Calculated properties

With rev-vdW-DF2, we obtain for CH2OH adsorbed on Ru(0001) precovered with 1.3 PhEt per nm² (1.59 nm² cell, PhEt: ethylbenzene) a shortest C-Ru distance (adsorbate C, surface Ru) of 2.13 Å, a shortest H-Ru distance (adsorbate H, surface Ru) of 1.99 Å, a shortest O-Ru distance (adsorbate O, surface Ru) of 2.29 Å, a maximum C-H bond length within the adsorbate of 1.15 Å, a C-O bond length of the adsorbed species of 1.48 Å and an O-H bond length of the adsorbed species of 0.98 Å.
Calculations on an In atom (bonded to 5 O; 3.36 Å from the defect) at interstitial H (charge +1; as a hydroxyl; nearest metals Zn at 2.2 Å, Ga at 2.5 Å, In at 2.7 Å, In at 2.7 Å and In at 2.7 Å) in amorphous In-Ga-Zn-O (In:Ga:Zn = 5:1:3) with LAK on r2SCAN geometries (remark: such values missed their lab check, which had only other elements; a learned potential made the glass; the structure isn't a minimum in HSE06) yield a ¹¹⁵In NQCC (C_Q) of -217 MHz.
Calculations on a pair made of the H interstitial and Mg replacing Ga in gallium nitride (charge 0, atom: N with 1 H at 1.03 Å, 3 Ga at 2.02 to 2.03 Å and 1 Mg at 2.16 Å, 1.0 Å from the defect) with HSE06 ΔSCF on r2SCAN geometries (remark: such values missed their lab check) yield a N 1s core-level shift relative to the perfect crystal of 1.10 eV.
Calculations on 1-hexyne adsorbed on amorphous Si3N4 with 4.3 NH2 and 4.3 NH per nm² (1.16 nm² cell, gas at 10 Pa) with transition-state theory on optB88-vdW//r2SCAN+rVV10 (remark: not checked against measurements; one patch of a glass that a learned potential made; the slab has a lower form) yield a common logarithm of the fraction of sites occupied by the intact molecule at equilibrium at 250 °C, disregarding reactions of -5.4.